Computed values

r2SCAN+rVV10 predicts that InGaBi₂ (space group I4̄2d, No. 122) has a formation energy of -0.01 eV per atom.
r2SCAN+U predicts that cuprous oxide (space group C2/m, No. 12) has a formation energy of -0.53 eV per atom. Measurements on Cu2O (cuprite, Pn-3m) find a formation enthalpy of -168.6 kJ/mol (298 K).
DFT-r2SCAN gives Cs₄SnSe₄ (space group P4̄3n, No. 218) (treated as non-magnetic) a formation energy of -1.25 eV per atom.
r2SCAN+rVV10 gives Cu₂AuTaTe₄ (space group P4̄2m, No. 111) a formation energy of -0.27 eV per atom.
HSEsol predicts that CuMg₃₀BSe₃₂ (space group Cm, No. 8) has a formation energy of -1.31 eV per atom.
HSE06+D3 predicts that NaCuMgSnS₄ (space group I4̄, No. 82) has a formation energy of -0.89 eV per atom.
r2SCAN+rVV10 gives MgGa3OS4Cl (space group P-3m1) a formation energy of -1.29 eV per atom.
r2SCAN+rVV10 predicts that Pb₃Ta₂S₄ (space group R3̄m, No. 166) has a formation energy of -0.89 eV per atom.
r2SCAN+U gives olivine-type CaMnGeO₄ a formation energy of -2.40 eV per atom.
DFT-r2SCAN predicts that Li16Ca6Pd7 (space group Fm-3m) has a formation energy of -0.32 eV per atom.
DFT-r2SCAN predicts that LiCaCd3InO6 (space group C2) has a formation energy of -1.80 eV per atom.
DFT-r2SCAN predicts that Zn₃RhSe₄ (space group P4̄3m, No. 215) has a formation energy of -0.55 eV per atom.
r2SCAN+rVV10 predicts that defect chalcopyrite mercury indium selenide has a formation energy of -0.58 eV per atom.
DFT-r2SCAN gives Mn4Ir5Pd3 (space group P4mm) a formation energy of -0.32 eV per atom.
r2SCAN+rVV10 predicts that Ta7TeS13 (space group R3) has a formation energy of -1.14 eV per atom.
r2SCAN+rVV10 gives Nb₂PdS₆ (space group C2/m, No. 12) a formation energy of -0.96 eV per atom.